DFT results

CrAsTe in P213, (001) surface, 6.3 Å film by r2SCAN (remark: doubtful: it includes the strain energy of another functional's geometry) → surface energy 0.63 J/m2
Sr-Ir-Rh-Ga compound SrIrRh₂Ga₄ in R3̄m, (101̄0) surface, 6.1 Å slab by vdW-DF3-opt1 (remark: doubtful: it includes the strain energy of another functional's geometry) → surface energy 1.55 J/m2
K2PtCl6-type potassium hexachlorotitanate(111) slab, 22.5 Å slab by LDA (remark: doubtful: it includes the strain energy of another functional's geometry) → surface energy 0.10 J/m2
Sc-Ru-Pd-In compound Sc₃Ru₂PdIn₃ in P6̄2m, (101̄0) surface, 19.8 Å slab by r2SCAN+SOC (remark: doubtful: it includes the strain energy of another functional's geometry) → surface energy 1.41 J/m2
Pt4ZnAl3 in I4/mmm, (100) surface, 4.0 Å film by r2SCAN+SOC (remark: doubtful: it includes the strain energy of another functional's geometry) → surface energy 1.69 J/m2
titanium sulfide Ti₅S₄ in I4/m, (110) surface, 6.6 Å slab by MS1 (remark: doubtful: it includes the strain energy of another functional's geometry) → surface energy 0.61 J/m2
Zr-Co-Al compound Zr₂Co₂Al in Immm, (100) surface, 6.0 Å slab by r2SCAN → surface energy 2.09 J/m2
Hg₂Zn₃S₄Se(100) slab in I4̄m2, 3.9 Å slab by PET-OMat-S (machine-learned potential) → surface energy 0.20 J/m2
post-perovskite NaCoF₃(110) slab, 8.5 Å slab by PBEsol (remark: doubtful: the cell isn't fully relaxed) → surface energy 0.58 J/m2
W-Ir compound WIr₈ in I4/mmm, (001) surface, 5.8 Å slab by PET-MAD-S 1.6 (machine-learned potential) → surface energy 3.24 J/m2
calcium tin oxide(110) slab in Cmcm, 9.0 Å slab by PET-OMAD-S (machine-learned potential) → surface energy 1.54 J/m2
Ca-Pd-Sn compound Ca₃Pd₄Sn₂ in C2/m, (010) surface, 9.0 Å slab by vdW-DF2 (remark: doubtful: it includes the strain energy of another functional's geometry) → surface energy 0.70 J/m2
La2Sb in P4/nmm, (101) surface, 8.2 Å film by PET-OMat-S (machine-learned potential) → surface energy 0.75 J/m2
gold indium antimonide AuInSb in F4̄3m, (110) surface, 11.8 Å slab by HSE06 (remark: doubtful: it includes the strain energy of another functional's geometry) → surface energy 0.38 J/m2
tantalum tungsten molybdenum phosphide TaW₂MoP₄ in P6̄m2, (112̄0) surface, 6.5 Å slab by r2SCAN+SOC (remark: doubtful: it includes the strain energy of another functional's geometry) → surface energy 2.51 J/m2
potassium scandium sulfide KScS₂ in R3̄m, (112̄0) surface, 9.5 Å slab by PBEsol → surface energy 0.66 J/m2
monoclinic RhBi₂(001) slab, 9.3 Å slab by PBEsol → surface energy 0.82 J/m2
AgPSe(100) slab in Pnma, 18.4 Å slab by r2SCAN → surface energy 0.22 J/m2
InGa2BAs4 in Cm, (010) surface, 3.9 Å film by MACE-MPA-0 (machine-learned potential) → surface energy 0.33 J/m2
orthorhombic BaCu₂Se₂(001) slab, 10.6 Å slab by HSE06 (remark: doubtful: it includes the strain energy of another functional's geometry) → surface energy 0.64 J/m2
Li₂TlAsS₄(100) slab in I4̄2m, 16.5 Å slab by HSE12+SOC (remark: doubtful: it includes the strain energy of another functional's geometry) → surface energy 0.23 J/m2
gold gallium telluride AuGaTe₃ in P1̄, (001) surface, 12.5 Å slab by r2SCAN (remark: doubtful: it includes the strain energy of another functional's geometry) → surface energy 0.27 J/m2
magnesium yttrium fluoride MgY₂F₈ in C2/m, (001) surface, 12.9 Å slab by vdW-DF-cx (remark: doubtful: it includes the strain energy of another functional's geometry) → surface energy 0.86 J/m2
Ba2SrGa in P4/mmm, (110) surface, 14.5 Å film by HSE06 (remark: doubtful: it includes the strain energy of another functional's geometry) → surface energy 0.38 J/m2